* Sc4V23PtGe24 in C2: r2SCAN crystal density 6.93 g/cm3, E_hull (compound itself excluded from the hull) 26 meV atom⁻¹, atomisation energy per atom 4.73 eV/atom, density of states at the Fermi level 0.35 per eV per atom
* Gd3YMo6O24 in P1, No. 1: r2SCAN (remark: the magnetic order is undecided) net magnetization 0.62 μ_B/atom
* Mg3TeO6 in R-3, No. 148: DD-r2SCANH with spin-orbit coupling calculated band gap Eg 7.02 eV
* La2NiS in Cmcm, No. 63: r2SCAN+rVV10 V/N 24.4 Å3/atom
* MnCo3Si4(01-12) slab in R3, No. 146, slab: large: r2SCAN r2SCAN-calculated adsorption energy E_ads for H2O -0.67 eV
* In24GaAl7N32 in P1, No. 1: r2SCANh enthalpy of formation -0.39 eV/atom
* HgWO4(110) slab in C2/c, No. 15: r2SCAN (remark: may be polar) surface energy γ 0.97 J/m2
* ordered In0.5Al0.5Sb in P-4m2, No. 115: an optimally tuned hybrid (PBE-based) tuned fraction of short-range exact exchange 27.4 %, Wannier spread Ω of the orbital used for tuning 4.56 Å²
* Ba2Cu2HfSe5 in C2/m, No. 12: r2SCAN+rVV10 bulk modulus B0 54 GPa
* Nb3AlC2 in P63/mmc: r2SCAN G 148 GPa, E-modulus 361 GPa
* Ti4CN in Imma, No. 74: r2SCAN (remark: the magnetic order is undecided) maximum local magnetic moment 0.07 Bohr magnetons, magnetization 0.07 T, absolute spin polarisation at the Fermi level 24 %, energy gain of the FM state over the most stable alternative spin configuration 2 meV per magnetic atom
* Cu3VS4 in P-43m, No. 215, Ni(Cu): the study of a defect (r2SCAN, against HSE06's band edges) defect formation energy at mid-gap under the most favorable growth conditions 0.16 eV